DFT results

r2SCAN+rVV10 predicts that Mg substituting for Si in CdI2-type SiS2 [P-3m1] (6.25% Mg) has a lattice constant a of 3.288 Å, a unit-cell parameter c of 5.930 Å, an average distance from the dopant site to its 6 nearest neighbors of 2.496 Å and a volume change per atom of 1.060 %.
HSEsol gives monoclinic Al₂Ge₂O₇ [#14] a calculated minimum vertical band gap of 5.307 eV.